We ran WC on the (001) surface of YScPd (Pnma) (8.3 Å film) (remark: doubtful: it includes the strain energy of another functional's geometry) and found that its surface formation energy is 1.41 J m-2.
When the (100) tetragonal Y<sub>2</sub>Pd<sub>2</sub>Au surface (P4/mbm) (7.4 Å thick) is calculated with PET-OMAD-S (machine-learned potential), the surface formation energy is 1.28 J m-2.